First-principles data

At the DFT (LDA) level, InN₄Sc₂Y (#99) shows a computed direct gap Eg,dir of 0.296 eV.

At the r2SCAN+D3(BJ) level, Br₂Ga (#12) shows a computed direct gap Eg,dir of 2.945 eV.

According to DD-r2SCANH, YSi2TaSe8 (I-4m2) has a computed direct gap Eg,dir of 1.240 eV.

At the hybrid DFT (HSE06) level, Pb₃SeSnTe₃ (#123) (+2% equibiaxial strain in (001)) shows a computed direct gap Eg,dir of 0.309 eV.

At the r2SCAN0 level, anti-K2NiF4-type Ca₄OSb₂ shows a computed direct gap Eg,dir of 2.844 eV.

At the r2SCAN+D3(BJ) level, ordered Mg₀.₅Cd₀.₂₅Zn₀.₂₅O (#121) (+1.6% equibiaxial strain in (001)) shows a computed direct gap Eg,dir of 1.937 eV.

According to sX-LDA, RhScZn₄ (#216) (-1.2% uniaxial deformation along [001]) has a computed direct gap Eg,dir of 0.639 eV.

According to GLLB-SC, Mg3Sb2 (P-3m1) (+1% uniaxial strain along [0001]) has a computed direct gap Eg,dir of 2.074 eV.

At the mBJ level, Bi₂CaO₆ (#162) shows a computed direct gap Eg,dir of 2.833 eV.

According to SCAN0, In₂S₂Se₂Zn (#1) (under an applied pressure of 6 GPa) has a computed direct gap Eg,dir of 3.178 eV.

At the SCAN+rVV10 level, ordered PbS₀.₈Te₀.₂ (#119) shows a computed direct gap Eg,dir of 0.482 eV.

According to HSEsol, Cs3RbSe2 (P-4m2) (at 0.5 GPa) has a computed direct gap Eg,dir of 2.607 eV.

At the hybrid DFT (HSE06) level, GeHf₂PtS₈ (#12) shows a computed direct gap Eg,dir of 1.345 eV and a reciprocal of the direction-averaged inverse hole effective mass of 0.646 mₑ.

At the r2SCAN0+SOC level, ordered Cd₀.₅Hg₀.₂₅Mg₀.₂₅S (#25) shows a computed direct gap Eg,dir of 2.907 eV.

According to r2SCANh, ordered In₀.₂₅Al₀.₇₅N (#6) has a computed direct gap Eg,dir of 3.320 eV.

According to M08-HX, BiGaS₆Sb₂ (#160) has a computed direct gap Eg,dir of 3.102 eV.